First-principles data

Calculations on a V2NiCu(110) slab [P4/mmm] (3.5-Å-thick slab) with r2SCAN yield a WF of 4.15 eV.
With PBEsol, we obtain for Sc3BiS6 [P2_1/m] a direction-averaged hole mass m_h (harmonic mean) of 0.702 m0.
With PET-OMAD-S+D3(BJ) (machine-learned potential), we obtain for Sr3In3Sn2GeH3 [R3] a formation enthalpy of -0.47 eV/atom.
Calculations on HfZrTiS3Se3 [R3] with r2SCAN+D3(BJ) yield a direction-averaged hole mass m_h (harmonic mean) of 0.274 m0, a median photon energy of the optical transitions of 2.737 eV and a mixing enthalpy with respect to R3 Zr2TiS3Se3 and R3 Hf2TiS3Se3 of 0.165 meV per atom.
Calculations on an AgAl(001) slab [Fd-3m] (10.0-Å-thick slab) with LDA yield a WF of 4.65 eV.
Calculations on a neutral Zr vacancy defect in Ba2ZrGeO6 [Fm-3m] (40-atom cell, μ_i = μ_i(pure element)) with PBEsol yield a formation energy E_f of 14.93 eV.
With HSE06, we obtain for Zr4RuOs3Fe4Sn4 [P-43m] a mass density of 11.36 g/cm^3, an average nearest-neighbor distance of 2.716 Å, a lattice parameter a of 6.329 Å, a mean Ru–neighbor distance (8 nearest neighbors) of 2.785 Å and a mean Os–neighbor distance (8 nearest neighbors) of 2.756 Å.
Calculations on SrCuMnGe2 [I-4m2] with HISS yield an electronic density of states near the Fermi level (within about 0.2 eV) of 0.164 states/eV per atom, a spin polarisation near the Fermi level of 51.60 % and a largest local magnetic moment (spin contribution) of 4.143 Bohr magnetons.